First-principles data

GGA-PBEsol gives Pt3Ni3Sn2 (P-4m2) (-2.4% uniaxial strain along [110]) a V/N of 14.2 Å^3/atom. PW91 predicts that HfMo2WN2 (P4mm) has a density of states N(E) averaged over approximately EF ± 0.2 eV of 0.392 states/eV per atom. rSCAN gives ReMoO6 (P4mm) (remark: doubtful: it includes the strain energy of another functional's geometry) an E_f of -1.89 eV per atom. GFN1-xTB (tight binding) gives In5PAs3Sb (R3m) (remark: without LO-TO splitting) a highest optical phonon frequency at Γ of 320 cm^-1.